At the AM05 level, the Li_Mg defect (site 5 of 5) in Mg15Co in P-6m2, hexagonal (substitution level 1/45) (remark: doubtful) shows a net spin moment of the cell of 3.163 μB.
At the DFT-HSE06 level, V substituting for Zr (13-fold site) in Zr3AgZn2 in P4/mmm (1 in 12) (remark: doubtful) shows a net spin moment of the cell of 0.913 μB.
At the DFT-PBEsol level, the V_Cl (q = 0) defect in Cs2PtCl2Br2 in Pmm2, orthorhombic (periodic cell with 28 atoms) shows a net spin moment of the cell of 1 μB and a largest spin moment on one atom of 0.450 μB.
At the r2SCAN+D3(BJ) level, a vanadium substitutional on Sr in tetragonal perovskite SrHfO3 (substitution level 1/8) shows a net spin moment of the cell of 3 μB and a largest spin moment on one atom of 2.446 μB.
At the DFT-PBEsol level, the Au_Zn defect (site 1 of 4) in Cd3HgZn4S8 in Pm, monoclinic (substitution level 1/8) (remark: doubtful) shows a net spin moment of the cell of 0.335 μB and a largest spin moment on one atom of 0.080 μB.
According to r2SCAN+rVV10, the Co_Zn defect in ZnGa2O4 spinel (substitution level 1/4) has a net spin moment of the cell of 3 μB and a largest spin moment on one atom of 2.537 μB.
According to DFT (LDA), the P_S defect (2-fold site) in PdGeS2Se in C2/m, monoclinic (substitution level 1/12) has a net spin moment of the cell of 0.999 μB and a largest spin moment on one atom of 0.284 μB.
According to r2SCAN+rVV10, the Ta_Mg defect (3-fold site) in hexagonal Mg3BN3 (substitution level 1/24) (remark: doubtful: the moment doesn't fit the electron count, so bands are partly filled on this k-mesh) has a net spin moment of the cell of 2 μB and a largest spin moment on one atom of 0.686 μB.
At the DFT-r2SCAN level, the Sb_Se defect (site 1 of 3) in MgCu2SiSe4 in Pmn21, orthorhombic (substitution level 1/16) shows a net spin moment of the cell of 0.941 μB and a largest spin moment on one atom of 0.159 μB.
At the DFT (LDA) level, the Mn_Pb defect in PbSe2 in I4/mcm, tetragonal (substitution level 1/8) shows a net spin moment of the cell of 5 μB and a largest spin moment on one atom of 4.178 μB.
At the MGGAC level, a neutral Nb vacancy (5-fold site) in LuAlNb2O8 in P1 (36-atom cell) shows a net spin moment of the cell of 5.005 μB and a largest spin moment on one atom of 1.261 μB.
At the DFT-r2SCAN level, the W_V defect in tetragonal zircon BiVO4 in I41/amd, tetragonal (x_W = 25%) shows a net spin moment of the cell of 1 μB and a largest spin moment on one atom of 0.339 μB.
At the DFT-HSE06 level, the Ac_i (q = 0) defect in Ac4CoCl5 in C2/m, monoclinic (periodic cell with 30 atoms) (remark: doubtful) shows a net spin moment of the cell of 2.461 μB and a largest spin moment on one atom of 1.356 μB.
According to DFT-PBEsol, Mo substituting for Nb in NbV2Al in Fm-3m (1 in 8) (remark: doubtful) has a net spin moment of the cell of 0.001 μB and a largest spin moment on one atom of 1.327 μB.
At the BEEF-vdW level, the N_O defect (next to 1 Ti) in K2Ti2O5 in C2/m, monoclinic (substitution level 1/20) shows a net spin moment of the cell of 1.001 μB and a largest spin moment on one atom of 0.547 μB.
At the DFT-PBEsol level, the In_Ge defect in Sr3Ga3Ge2TaO14 in P321, trigonal (substitution level 1/4) shows a net spin moment of the cell of 1 μB and a largest spin moment on one atom of 0.282 μB.
According to r2SCAN+D3(BJ), the Cu_Ca defect in Ca2Ga2O5 in Ima2, orthorhombic (substitution level 1/8) has a net spin moment of the cell of 1 μB and a largest spin moment on one atom of 0.663 μB.
At the AM05 level, a neutral In vacancy (site 5 of 8) in In8P3As5 in R3m (48-atom cell) (remark: doubtful) shows a net spin moment of the cell of 0.940 μB.
At the DFT-PBEsol level, the Hf_Cu defect in MgCu2SiS4 in Pmn21, orthorhombic (substitution level 1/8) shows a net spin moment of the cell of 1 μB.
According to DFT-HSE06, the Ba_Rb defect in RbCuO in I4/mmm, tetragonal (substitution level 1/12) (remark: doubtful) has a net spin moment of the cell of 0.250 μB and a largest spin moment on one atom of 0.006 μB.
At the r2SCAN+rVV10 level, the I_Te defect (next to 3 Ti) in a sheet of ZrTi3Te8 (substitution level 1/24) (remark: doubtful) shows a net spin moment of the cell of 0.500 μB and a largest spin moment on one atom of 0.085 μB.
According to DFT (LDA), the N_S defect in LaSF in P4/nmm, tetragonal (substitution level 1/8) has a net spin moment of the cell of 1 μB and a largest spin moment on one atom of 0.947 μB.
At the r2SCAN+rVV10 level, the V_O (q = 0) defect in MnC6N6H8O2 in C2/m, monoclinic (periodic cell with 46 atoms) shows a net spin moment of the cell of 10 μB and a largest spin moment on one atom of 4.368 μB.
At the DFT-r2SCAN level, Ga substituting for Mn (site 2 of 2) in alpha-MnMoO4 in C2/m (1 in 4) (remark: not the ground state) shows a net spin moment of the cell of 16 μB and a largest spin moment on one atom of 4.234 μB.
At the DFT-HSE06 level, the Li_Pd defect (site 2 of 2) in D022 VPd3 in I4/mmm, tetragonal (substitution level 1/24) (remark: doubtful) shows a net spin moment of the cell of 18.48 μB.
At the DFT-r2SCAN level, the V_Ga (q = 0) defect in In2GaN3 in P31m, trigonal (periodic cell with 36 atoms) (remark: doubtful: two programs disagree under PBEsol) shows a net spin moment of the cell of 3.001 μB and a largest spin moment on one atom of 0.550 μB.
At the DFT-PBEsol level, the V_Cu (q = 0) defect (site 1 of 2) in K2Cu3Se4O12 in P-1, triclinic (periodic cell with 42 atoms) shows a net spin moment of the cell of 3 μB and a largest spin moment on one atom of 0.578 μB.
At the DFT-r2SCAN level, the P_O defect (site 7 of 9) in La2W2O9 in P-1, triclinic (substitution level 1/18) shows a net spin moment of the cell of 1 μB and a largest spin moment on one atom of 0.445 μB.
At the DFT-r2SCAN level, the Cs_Ba defect in BaCu2O2 in I41/amd, tetragonal (substitution level 1/6) shows a net spin moment of the cell of 1.003 μB and a largest spin moment on one atom of 0.136 μB.
According to DFT-PBEsol, a neutral Na interstitial in Na2YAgI6 in R3 (30-atom cell) (remark: doubtful: the moment doesn't fit the electron count, so bands are partly filled on this k-mesh) has a net spin moment of the cell of 0.553 μB and a largest spin moment on one atom of 0.110 μB.
At the r2SCAN+rVV10 level, the V_Te (q = 0) defect in CsCrTe2 in R-3m, rhombohedral (periodic cell with 28 atoms) shows a net spin moment of the cell of 23 μB and a largest spin moment on one atom of 3.715 μB.
At the DFT-r2SCAN level, the Au_Y defect (site 1 of 2) in cubic Y2O3 (substitution level 1/16) shows a net spin moment of the cell of 2 μB and a largest spin moment on one atom of 0.839 μB.